| Formula | Space group | Method | m_pol (holes) [m₀] |
|---|---|---|---|
| monoclinic ZnBe₂Se₃ | Cc | r²SCAN | 0.71 |
| AgPdF3 | P21/m | r²SCAN | 6.2 |
| In2S3 | Cc | r2SCAN+rVV10 and r2SCAN | 1.5 |
| orthorhombic BaLaAgS₃ | Cmcm | r2SCAN+rVV10 and r2SCAN | 1.5 |
| orthorhombic Ta₂Pt₃S₈ | Pbam | r²SCAN | 1.5 |
| kesterite-type Cu₂ZnSnS₄ | - | r²SCAN | 0.79 |
| triclinic ZnGa₂TeS₃ | P1 | r²SCAN | 0.80 |
| BaCa2WN4 | Pmn21 | r²SCAN | 5.7 |